| Compound | Case | Method | Remark | Result |
|---|---|---|---|---|
| chlorinated m-HfO₂(1̄11) with 2.3 terminal Cl and 6.9 bridging Cl per nm² | one impact of a neutral 15 eV Ar atom, 0° incidence, aimed 0.1 Å from the midpoint of the widest opening between the uppermost atoms, line of flight 0.14 Å from an O atom lying 0.6 Å beneath the top and 1.89 Å from a Hf atom lying 0.1 Å beneath the top, T_slab = 0 K, depths below the topmost host atom (negative above) | r²SCAN molecular dynamics | one trajectory, not a mean | nearest-neighbor distance of the projectile at t = 53.7 fs 1.97 Å; nearest-neighbor distance of the projectile at t = 58.9 fs 2.08 Å; nearest-neighbor distance of the projectile at t = 132.3 fs 2.69 Å; nearest-neighbor distance of the projectile at t = 195.3 fs 3.09 Å; nearest-neighbor distance of the projectile at t = 219.3 fs 3.08 Å; nearest-neighbor distance of the projectile at t = 267.3 fs 3.69 Å |
| F-terminated Si(100)-(2×1) (one F per dimer atom) | one impact of a neutral 5 eV F atom, 0° incidence, line of flight 1.31 Å from Si located 2.5 Å under the top and 0.63 Å from Si located 3.9 Å under the top, surface temperature 0 K, depths relative to the host's highest atom, below positive | r²SCAN molecular dynamics | one trajectory, not a mean | nearest-neighbor distance of the projectile at t = 1.2 fs 2.86 Å; nearest-neighbor distance of the projectile at t = 9.9 fs 2.48 Å; nearest-neighbor distance of the projectile at t = 18.5 fs 2.21 Å; nearest-neighbor distance of the projectile at t = 27 fs 2.13 Å; nearest-neighbor distance of the projectile at t = 35.4 fs 2.29 Å; nearest-neighbor distance of the projectile at t = 43.3 fs 2.63 Å |
| bare W(110) surface | one impact of a neutral 75 eV Ar atom, launched straight down at a 0 K slab, toward a spot 0.1 Å from the highest W atom, on a line 0.10 Å from a top W and 1.48 Å from another W 2.1 Å below the top, depths counted down from the highest host atom, negative values lying above it | r²SCAN molecular dynamics | one trajectory, not a mean | nearest-neighbor distance of the projectile at t = 21.7 fs 1.52 Å; nearest-neighbor distance of the projectile at t = 27.2 fs 2.53 Å; nearest-neighbor distance of the projectile at t = 32.3 fs 3.49 Å; nearest-neighbor distance of the projectile at t = 37.3 fs 4.01 Å; nearest-neighbor distance of the projectile at t = 42.3 fs 4.50 Å |